Formula  Symmetry  Case  Functional  Remark  Result
C  Fd-3m  H on C's site, neutral, 1 unpaired electron, H relaxed off the site  HSE06 (partly with r2SCAN force constants) + T-matrix and Boltzmann transport  the same calculation in r2SCAN missed its lab check; leaves out scattering by the defect's spin or reorientation; rough, as it's largely extrapolated to long waves; from a small supercell, whose images affect the defect strongly  phonon thermal conductivity at 300 K and a defect density of 1 × 10²¹ cm⁻³ 265 W/m-K
3C-SiC  F4̄3m, cubic  substitutional cobalt impurity at the silicon site, charge state +1, free-carrier scattering neglected, defect concentration 1 × 10²⁰ cm⁻³  PBEsol (partly with r2SCAN force constants) + T-matrix and Boltzmann transport  the same calculation in r2SCAN missed its lab check on dopants that give free carriers; the defect's scattering is probably a little low; may not be converged in the phonon mesh; from a small supercell, whose images affect the defect strongly  lattice thermal conductivity at 300 K with defect scattering from force-constant changes only 355 W/m-K
zinc-blende GaAs  F-43m  Si on As's site, charge -1, no free-carrier scattering, 1e20 defects/cm³  r2SCAN + T-matrix and Boltzmann transport  this method missed its lab check on dopants that give free carriers; the defect's scattering is probably a little low  lattice thermal conductivity at 300 K with defect scattering from force-constant changes only 40.1 W/m-K
cubic MgO  Fm3̄m, cubic  fluorine interstitial defect, q = -1, without phonon-carrier scattering  HSE06 (partly with r2SCAN force constants) + T-matrix and Boltzmann transport  the same calculation in r2SCAN missed its lab check on dopants that give free carriers; the defect's scattering is probably a little low; may not be converged in the phonon mesh  κ_lat(300 K) at a defect concentration of 1×10¹⁷ cm⁻³ 54.8 W/m-K; lattice thermal conductivity (LTC) with 1 × 10^18 defects/cm^3 at T = 300 K 54.2 W/m-K; lattice thermal conductivity at 300 K for a defect concentration of 1 × 10¹⁹ cm⁻³ 50.3 W/m-K; lattice thermal conductivity κ_L (300 K, 1e20 defects/cm³) 35.8 W/m-K; phonon thermal conductivity at 300 K and a defect density of 1 × 10²¹ cm⁻³ 15.4 W/m-K
monoclinic HfO2  P21/c  H on O's site, threefold O site, charge +1, no free-carrier scattering, 1e20 defects/cm³, averaged over directions  r2SCAN + T-matrix and Boltzmann transport  this method missed its lab check on dopants that give free carriers; the defect's scattering is probably a little low; the host's anharmonic force constants fit less well than usual  κ_lat at 300 K with boundary scattering (L = 20 nm) 5.09 W/m-K; κ_lat at 300 K with boundary scattering (L = 100 nm) 7.82 W/m-K; κ_lat at 300 K with boundary scattering (L = 1000 nm) 10.8 W/m-K
zinc-blende Ge₀.₅Si₀.₅  -  fluorine interstitial defect, ordered structure, -1 charge state, defect concentration 1×10²⁰ cm⁻³, electron-phonon scattering neglected  r2SCAN + T-matrix and Boltzmann transport  this method missed its lab check on dopants that give free carriers; the real, disordered material conducts heat much less well  κ_lat at 300 K with boundary scattering (L = 20 nm) 9.23 W/m-K; κ_lat at 300 K with boundary scattering (L = 100 nm) 22.3 W/m-K; κ_lat at 300 K with boundary scattering (L = 1000 nm) 48.3 W/m-K
cubic In₂O₃  -  substitutional potassium impurity at the indium site, In(S₆) site, q = -2, without phonon-carrier scattering, n_def = 1e20 cm⁻³  r2SCAN + T-matrix and Boltzmann transport  this method missed its lab check on dopants that give free carriers; the defect's scattering is probably a little low; rough, as an atom is too loosely held to be harmonic  κ_lat at 300 K with boundary scattering (L = 20 nm) 3.49 W/m-K; κ_lat at 300 K with boundary scattering (L = 100 nm) 5.63 W/m-K; κ_lat at 300 K with boundary scattering (L = 1000 nm) 9.34 W/m-K
monoclinic Ga₂O₃  -  substitutional boron impurity at the gallium site, direction-averaged, B replacing tetrahedral Ga at 1 × 10²⁰ cm⁻³, relaxed off-site geometry, charge state 0  HSE06 (partly with r2SCAN force constants) + T-matrix and Boltzmann transport  the same calculation in r2SCAN missed its lab check  κ_lat at 300 K with boundary scattering (L = 20 nm) 5.04 W/m-K; κ_lat at 300 K with boundary scattering (L = 100 nm) 7.85 W/m-K; κ_lat at 300 K with boundary scattering (L = 1000 nm) 11.6 W/m-K
ZnInGaO4  R3m  Cr on Zn's site, ordered model, charge +2, 2 unpaired electrons, no free-carrier scattering, 1e20 defects/cm³, averaged over directions  PBEsol (partly with r2SCAN force constants) + T-matrix and Boltzmann transport  the same calculation in r2SCAN missed its lab check on dopants that give free carriers; the defect's scattering is probably a little low; leaves out scattering by the defect's spin or reorientation; the real, disordered material conducts heat much less well  lattice thermal conductivity at 300 K with defect scattering from force-constant changes only 19.9 W/m-K
zinc-blende GaP  F-43m  Sn on Ga's site, charge +1, no free-carrier scattering, 1e20 defects/cm³  HSE06 (partly with r2SCAN force constants) + T-matrix and Boltzmann transport  the same calculation in r2SCAN missed its lab check on dopants that give free carriers; the defect's scattering is probably a little low  lattice thermal conductivity at 300 K with defect scattering from force-constant changes only 104 W/m-K
zinc-blende BP  -  substitutional nitrogen impurity at the phosphorus site, electrically neutral, 1x10^20 defects/cc  PBEsol (partly with r2SCAN force constants) + T-matrix and Boltzmann transport  the same calculation in r2SCAN missed its lab check  κ_lat at 300 K with boundary scattering (L = 20 nm) 29.5 W/m-K; κ_lat at 300 K with boundary scattering (L = 100 nm) 80.7 W/m-K; κ_lat at 300 K with boundary scattering (L = 1000 nm) 200 W/m-K
diamond-cubic Ge  Fd3̄m, cubic  hydrogen interstitial defect, charge state +1, free-carrier scattering neglected, defect concentration 1 × 10²⁰ cm⁻³  HSE06 (partly with r2SCAN force constants) + T-matrix and Boltzmann transport  the same calculation in r2SCAN missed its lab check on dopants that give free carriers; rough, as an atom is too loosely held to be harmonic  LTC at 300 K with the defect modelled as massless and altering only the interatomic force constants 57.1 W/m-K
α-Al₂O₃  -  substitutional ruthenium impurity at the aluminum site, -1 charge state, 1 × 10²⁰ defects per cm³, excluding scattering by free carriers, isotropic average  r2SCAN + T-matrix and Boltzmann transport  this method missed its lab check on dopants that give free carriers; the defect's scattering is probably a little low  lattice thermal conductivity at 300 K with defect scattering from force-constant changes only 34.2 W/m-K
c-BN  -  copper interstitial defect, q = +1, without phonon-carrier scattering  r2SCAN + T-matrix and Boltzmann transport  this method missed its lab check on dopants that give free carriers; the defect's scattering is probably a little low; may not be converged in the phonon mesh; rough, as it's largely extrapolated to long waves  phonon thermal conductivity at 300 K and a defect density of 1 × 10²¹ cm⁻³ 52.2 W/m-K
wurtzite BeO  -  substitutional nitrogen impurity at the oxygen site, neutral spin-1/2 defects at 1×10²⁰ cm⁻³, direction-averaged  r2SCAN + T-matrix and Boltzmann transport  this method missed its lab check; leaves out scattering by the defect's spin or reorientation  κ_lat at 300 K with boundary scattering (L = 20 nm) 46.7 W/m-K; κ_lat at 300 K with boundary scattering (L = 100 nm) 106 W/m-K; κ_lat at 300 K with boundary scattering (L = 1000 nm) 170 W/m-K
monoclinic ZrO2  P21/c  interstitial H, charge +1, no free-carrier scattering, 1e20 defects/cm³, averaged over directions  r2SCAN + T-matrix and Boltzmann transport  this method missed its lab check on dopants that give free carriers; the defect's scattering is probably a little low; the host's anharmonic force constants fit less well than usual  LTC at 300 K with the defect modelled as massless and altering only the interatomic force constants 10.4 W/m-K